First-principles data

crystal	system	theory	remark	binding energy of the Ir 4f7/2 photoemission line (zero at the Fermi level, calibrated using one measured line) [eV]	XPS chemical shift of Ir 4f7/2 from the substrate component [eV]
clean Ir(111) surface	surface Ir atom (bonded to H and 9 Ir, and to Si of the adsorbate; 0.2 Å above the adsorbate-free surface's top heavy atom; one of 5 alike) beside reacted trisilylamine (split into H3NSi3 (on Ir) and 6 × H (on Ir)), coverage = 0.98/nm2	RPBE ΔSCF on r2SCAN+rVV10 geometries	its lab check passed, but had no case like this; other products may be lower	60.78	-0.03